1. AlN, complex of Ge on the Al site and a N-site vacancy, spin-1/2 center with charge -3, near-Cs symmetry: DD-PBE0 on HSE06 geometries total spin-up minus spin-down population of the Al atoms 0.28 electrons, total spin-up minus spin-down population of the Ge atoms 0.38 electrons, total spin-up minus spin-down population of the N atoms 0.34 electrons
2. alpha-Al2O3 (R-3c), Ca on Al's site next to Ge on Al's site, charge +2, spin 1, about C1 symmetry: DD-PBE0 on HSE06 geometries total spin-up minus spin-down population of the Al atoms -0.04 electrons, total spin-up minus spin-down population of the Ca atoms 0.03 electrons, total spin-up minus spin-down population of the Ge atoms 0.00 electrons, total spin-up minus spin-down population of the O atoms 2.01 electrons